Simulation summary

crystal  symmetry  system  theory  result
CuMnSc2Si4  Amm2  +1.2% biaxial strain parallel to (001)  PBEsol  density of states within about 0.2 eV of the Fermi level 0.482 states/eV per atom; energy relative to the unstrained cell 3.941 meV/atom; mean in-plane stress, positive in tension 3.846 GPa
nickel monoaluminide  R-3m  -  LDA  density of states within about 0.2 eV of the Fermi level 0.395 states/eV per atom; mean Fermi velocity 6.380 10⁵ m/s
tungsten diselenide  R-3m  -  vdW-DF2  density of states within about 0.2 eV of the Fermi level 0.419 states/eV per atom
La3Te4  R-3m  -  r2SCAN+rVV10  density of states within about 0.2 eV of the Fermi level 0.344 states/eV per atom; shear modulus (Hill average) 12.70 GPa; Young's modulus (Hill average) 33.15 GPa; elastic constant C11 57.17 GPa; elastic constant C12 19.08 GPa; elastic constant C13 17.86 GPa
Pd3Zn  P63/mmc  fixed MnPd3 cell  r2SCAN+rVV10  density of states within about 0.2 eV of the Fermi level 0.973 states/eV per atom
VH4  C2/c  on the lattice of SnH4  SCAN+rVV10  density of states within about 0.2 eV of the Fermi level 0.947 states/eV per atom; spin polarisation near the Fermi level 100 %; largest spin moment on one atom 1.080 μB
cubic perovskite VCaO3  -  -  r2SCAN+SOC  density of states within about 0.2 eV of the Fermi level 0.297 states/eV per atom; largest spin moment on one atom 0.978 μB; largest orbital moment on one atom, in size 0.022 μB
CuLaO3  R-3c  -0.5% biaxial strain parallel to (0001)  HSE06  density of states within about 0.2 eV of the Fermi level 0.156 states/eV per atom
rutile vanadium dioxide  P42/mnm  uniaxially strained by +1.5% along [110]  PBEsol  density of states within about 0.2 eV of the Fermi level 0.519 states/eV per atom; spin polarisation near the Fermi level 79.02 %; largest spin moment on one atom 1.021 μB; energy relative to the unstrained cell 2.965 meV/atom; uniaxial stress, positive in tension 6.766 GPa
InNi2Ti2  P4/mbm  -  TASK  density of states within about 0.2 eV of the Fermi level 0.482 states/eV per atom
NiPt6Ru  P4/mmm  -  optB88-vdW  density of states within about 0.2 eV of the Fermi level 1.673 states/eV per atom; spin polarisation near the Fermi level -8.51 %; largest spin moment on one atom 0.401 μB
VZr2S2Se4  P3m1  -  r²SCAN  density of states within about 0.2 eV of the Fermi level 0.251 states/eV per atom; spin polarisation near the Fermi level 73.84 %; largest spin moment on one atom 1.456 μB